Mg2CoIn3 (P63/mmc); r²SCAN; net magnetization 0.00 Bohr magnetons per atom
Ag2NiNpO6 (R-3); r²SCAN+U; net magnetization 0.10 Bohr magnetons per atom
NaTl2PuCl6 (P21/c); r²SCAN+rVV10; net magnetization 0.00 Bohr magnetons per atom
KTlPu2Br8 (P2/m); r²SCAN+rVV10; net magnetization 0.00 Bohr magnetons per atom